Computed values

* Ba2NiCu (R3m): DFT (r2SCAN) cell parameter a 4.341 Å, lattice parameter c 25.25 Å, D_calc 4.799 g cm⁻³, average nearest-neighbor distance ⟨dNN⟩ 2.870 Å, minimum interatomic distance 2.506 Å
* MoNbTi₂Se₈ (P1), Bi-for-Se substitution (site 1 of 4), 1 of 32 replaced: HSE06+D3(BJ) density of electronic states g(E) within roughly 0.4 eV on either side of the Fermi level 0.362 states/eV per atom
* Sn4Si4CGe7 (Pm), neutral Si vacancy (site 3 of 4), 32-atom cell: DFT (LDA) density of electronic states g(E) within roughly 0.4 eV on either side of the Fermi level 0.216 states/eV per atom
* VMo₂O₆(001) surface (P4₂/mnm), 4.2 Å thin film: HISS (remark: doubtful: this k-mesh is coarse for a metal) electron affinity (EA) 3.85 eV
* ThBaK₂S₄ (P2/m), neutral Ba self-interstitial, supercell size: 32 atoms: DFT (r2SCAN) greatest distance moved by any host atom 3.712 Å
* YScN2 (I41/amd), (110) surface, 13.3 Å film: HSEsol ionization potential 3.63 eV
* GaAgMg₂S₄ (Fmm2): hybrid DFT (HSE06) cell volume per atom 22.2 Å^3/atom
* Hg₄CdSe₂Te₃(112̄0) surface (R3m), 4.5 Å thin film: DFT (PBEsol) ionization potential 5.20 eV
* Pt₂Co(001) surface (I4₁/amd), 11.4 Å thin film: r2SCAN+rVV10 magnetization M 0.95 μB/atom
* Y2Pt4InGa (P-3m1): PET-OMAD-S (machine-learned potential) cell volume per atom 19.1 Å^3/atom
* BaCaY4O8 (F-43m): DFT (r2SCAN) compression modulus 115 GPa
* VMo₃Te₈ (Pmm2), Bi-for-Te substitution (site 2 of 4), 1 of 16 replaced: rVV10 density of electronic states g(E) within roughly 0.4 eV on either side of the Fermi level 0.583 states/eV per atom, spin polarization near the Fermi level -6.93 %, M_tot per cell 1.068 μB, largest local spin magnetic moment μ_spin 0.572 μB
* Sc3SnN2 (P63/mmc), P substituting for N, 1 in 12: DFT (r2SCAN) substitution energy E_sub 2.27 eV
* Cu₂GeSeTe₂(100) surface (Imm2), 6.4 Å thin film: vdW-DF-C09 work function φ 4.80 eV
* Rh4Al (I4/m): PET-OMAD-S (machine-learned potential) cell volume per atom 13.5 Å^3/atom
* AgK₂Sb (Cmcm), Zn-for-Ag substitution, 1 of 8 replaced: DFT (r2SCAN) (remark: doubtful) substitution energy E_sub 0.85 eV